With rev-vdW-DF2, we obtain for Ga2B3N4As (Imm2) (on the lattice of Al2B3N4As) a calculated energy band gap of 0.0 eV.

With v2-sregTM, we obtain for cubic HgSnBi2 intermetallic (Fm-3m) a calculated energy band gap of 0.0 eV.

Calculations on tetragonal strontium copper manganese germanide (SrCuMnGe2) (I-4m2) (ε = +3% along [001], all other strain components zero) with HSE06 yield a calculated energy band gap of 0.0 eV.

Calculations on monoclinic indium telluride (In5Te6) (C2/m) (ε_biax = -3% in the (010) plane) with HSE06 yield a calculated energy band gap of 0.0 eV.